{"formula": "wurtzite GaN:Zn (12.5% of cation sites) with compensating N vacancies (4.17% of N sites)", "case": "zero external stress, single Ga42Zn6N46 SQS cell, concerted ferroelectric switching via layered hexagonal geometry", "xc": "r²SCAN+rVV10", "remark": "this method missed its lab check; real films switch at far lower fields", "theoretical intrinsic coercivity from the steepest slope of the polarization-reversal path, forward [MV/cm]": 41.7, "intrinsic coercive field from max. dE/dP along the path, backward switching [MV/cm]": 39.7}